Calculated properties

With HSE06 (relaxed in HSE06), we obtain for H interstitial in low-density amorphous InGaZnO₄ (5.24 g/cm³) (simulation cell of 168 atoms, sample ID 4) (remark: a learned potential made the glass; not checked against measurements; the RPA puts such levels lower in energy) a (+1/-1) CTL below the CBM (minimum-energy site for each charge, hydridic H only at -1) of -0.66 eV and a depth of the thermodynamic transition level ε(+1/-1) below the CBM, using the most stable site for each charge of -0.25 eV.

Calculations on N on O's site in amorphous In-Ga-Zn oxide (In:Ga:Zn = 2:2:1) (at an O site originally bonded to In at 2.10 Å, In at 2.11 Å, In at 2.16 Å, In at 2.65 Å) with HSE06 (relaxed in HSE06) (remark: a learned potential made the glass; not checked against measurements, and a related check on crystals missed; one site in one model) yield a charge-state transition level (+/0) under the CBM of 0.97 eV, a charge-state transition level (0/-) under the CBM of 1.31 eV, a charge-state transition level (+/-) referenced to the VBM of 1.28 eV, a charge-state transition level (+/0) referenced to the VBM of 1.45 eV and a charge-state transition level (0/-) referenced to the VBM of 1.10 eV.

Calculations on interstitial O in amorphous In-Ga oxide (In:Ga = 1:5) (at a site where it rests at charge 0 as a peroxide ion, with O bonded to Ga at 2.00 Å, Ga at 2.02 Å, and O bonded to Ga at 1.86 Å, In at 2.52 Å) with HSE06 (relaxed in HSE06) (remark: a learned potential made the glass; not checked against measurements, and a related check on crystals missed; the RPA puts such levels lower in energy; one site in one model) yield a charge-state transition level (0/2-) under the CBM of 1.25 eV.

Calculations on O interstitial in an amorphous In-Ga mixed oxide (In:Ga = 1:1 by moles of metal) (at a site where it rests at charge 0 as a peroxide ion, with O bonded to In at 2.24 Å, In at 2.39 Å, In at 2.63 Å, and O bonded to In at 2.13 Å, In at 2.17 Å, Ga at 2.34 Å) with HSE06 (remark: a learned potential made the glass; not checked against measurements, and a related check on crystals missed; the RPA puts such levels lower in energy; one site in one model) yield a charge-state transition level (0/2-) under the CBM of 1.10 eV.

With HISS, we obtain for the N-for-O substitution in amorphous Ga-Zn oxide with 1 Ga to every 5 Zn (mean value over the sites) (remark: a learned potential made the glass; not checked against measurements, and a related check on crystals missed; a single hole may be bound too weakly) a charge-state transition level (+/0) under the CBM of 1.80 eV, a charge-state transition level (0/-) under the CBM of 1.18 eV, a charge-state transition level (+/0) referenced to the VBM of 1.62 eV and a charge-state transition level (0/-) referenced to the VBM of 2.24 eV.

Calculations on an interstitially incorporated O₂ molecule in amorphous indium-gallium oxide (In:Ga molar ratio of 3:1) (at a site beside a void where it rests at charge 0 as a triplet O2 molecule, with O bonded to In at 2.57 Å, and O bonded to In at 2.47 Å) with HSE06 (remark: a learned potential made the glass; not checked against measurements, and a related check on crystals missed; one site in one model) yield a charge-state transition level (0/2-) under the CBM of 0.63 eV, a charge-state transition level (0/-) under the CBM of 0.75 eV and a charge-state transition level (-/2-) under the CBM of 0.51 eV.

Calculations on O interstitial in an amorphous In-Ga mixed oxide (In:Ga = 1:2 by moles of metal) (at a site where it rests at charge 0 as a peroxide ion, with O bonded to Ga at 1.90 Å, Ga at 1.97 Å, and O bonded to In at 2.15 Å, In at 2.26 Å) with HSE06 (remark: a learned potential made the glass; not checked against measurements, and a related check on crystals missed; a single hole may be bound too weakly; one site in one model) yield a charge-state transition level (0/-) under the CBM of 0.89 eV, a charge-state transition level (-/2-) under the CBM of 1.61 eV, a charge-state transition level (0/-) referenced to the VBM of 2.07 eV and a charge-state transition level (-/2-) referenced to the VBM of 1.35 eV.

With HISS, we obtain for the N_O defect in a-In-Ga-Zn-O with a cation ratio of In:Ga:Zn = 1:1:4 (at an O site with original Zn–O bond lengths of 1.94, 1.99, 2.01 and 2.02 Å) (remark: a learned potential made the glass; not checked against measurements, and a related check on crystals missed; a single hole may be bound too weakly; one site in one model; may include the glass's own relaxation) a charge-state transition level (0/-) under the CBM of 1.05 eV and a charge-state transition level (0/-) referenced to the VBM of 2.25 eV.

With HSE06 (relaxed in HSE06), we obtain for one H substituting for O in amorphous In-Ga-Zn oxide (In:Ga:Zn = 1:3:2) (mean value over the sites) (remark: a learned potential made the glass; not checked against measurements; the RPA puts such levels lower in energy; some of its traps are shallow in r2SCAN, and may ionise in a larger cell) a charge-state transition level (+/-) under the CBM of -0.31 eV and a depth of the ε(+1/-1) transition level below the CBM, after any downhill hop at each charge of -0.44 eV.

Calculations on oxygen interstitial (O_i) in a-In-Ga-Zn-O with In:Ga:Zn = 1:1:2 (at a site where it rests at charge 0 as a peroxide ion, with O bonded to Ga at 1.90 Å, In at 2.47 Å, and O bonded to Ga at 1.89 Å, Zn at 2.03 Å) with HSE06 (remark: a learned potential made the glass; not checked against measurements, and a related check on crystals missed; a single hole may be bound too weakly; one site in one model; a lower form of another sort isn't counted) yield a charge-state transition level (0/-) under the CBM of -0.10 eV and a charge-state transition level (0/-) referenced to the VBM of 2.66 eV.

Calculations on missing oxygen atom in amorphous In-Zn oxide with an In-to-Zn atomic ratio of 1:2 (O environment 1In + 3Zn, 6-site mean) with HSE06 (remark: a learned potential made the glass; not checked against measurements; the RPA puts such levels lower in energy; leaves out sites that trap nothing; some of its traps are shallow in r2SCAN, and may ionise in a larger cell) yield a depth of the ε(+2/0) transition level below the CBM, after any downhill hop at each charge of -0.38 eV.

With DD-PBE0, we obtain for the N-for-O substitution in amorphous Ga-Zn oxide with 2 Ga to every 1 Zn (on a threefold-coordinated O site with Ga (1.82, 1.84 Å) and Zn (1.95 Å) neighbors in the pristine host) (remark: a learned potential made the glass; not checked against measurements, and a related check on crystals missed; one site in one model) a charge-state transition level (+/-) under the CBM of 1.86 eV and a charge-state transition level (+/-) referenced to the VBM of 2.76 eV.

With HISS, we obtain for the N_O defect in a-In-Ga-Zn-O with a cation ratio of In:Ga:Zn = 2:3:1 (O site, first shell in the undefected cell: 2 Ga at 1.94, 2.06 Å + 2 In at 2.23, 2.37 Å) (remark: a learned potential made the glass; not checked against measurements, and a related check on crystals missed; a single hole may be bound too weakly; one site in one model) a charge-state transition level (+/0) under the CBM of 0.66 eV, a charge-state transition level (0/-) under the CBM of 1.53 eV, a charge-state transition level (+/0) referenced to the VBM of 2.81 eV and a charge-state transition level (0/-) referenced to the VBM of 1.94 eV.

Calculations on the N_O defect in a-In-Ga-Zn-O with a cation ratio of In:Ga:Zn = 2:1:3 (O position, pre-defect bond distances (Å): 1.86 (Ga), 1.99 (Zn), 2.07 (Zn), 2.24 (In)) with r²SCAN (remark: a learned potential made the glass; not checked against measurements, and a related check on crystals missed; a single hole may be bound too weakly; one site in one model) yield a charge-state transition level (+/0) under the CBM of 0.97 eV, a charge-state transition level (0/-) under the CBM of 1.11 eV, a charge-state transition level (+/0) referenced to the VBM of 0.16 eV and a charge-state transition level (0/-) referenced to the VBM of 0.03 eV.

With DD-PBE0, we obtain for the N_O defect in a-In-Ga-Zn-O with a cation ratio of In:Ga:Zn = 3:2:1 (on a threefold-coordinated O site with Ga (1.86, 1.95 Å) and In (2.15 Å) neighbors in the pristine host) (remark: a learned potential made the glass; not checked against measurements, and a related check on crystals missed; one site in one model) a charge-state transition level (+/-) under the CBM of 0.99 eV and a charge-state transition level (+/-) referenced to the VBM of 2.40 eV.

With HSE06 (relaxed in HSE06), we obtain for an O vacancy in amorphous In-Ga-Zn oxide (In:Ga:Zn = 1:3:6) (mean over samples) (remark: a learned potential made the glass; not checked against measurements; the RPA puts such levels lower in energy) a depth of the thermodynamic transition level ε(+2/0) below the CBM, using the most stable site for each charge of 0.08 eV.